DFT results

Formula  Space group  Theory  ion-clamped dielectric constant (r²SCAN)
AgGaSeS  Cc  r²SCAN  6.94